When HfTiO4 (orthorhombic, Pbcn) is measured, the optical gap is 3.42 eV (film, as deposited, indirect allowed transition, XPS Hf:Ti 0.48:0.52, optical absorption). At the hybrid DFT (HSE06) level, hafnium titanate in C2/m shows a calculated band gap of 4.32 eV.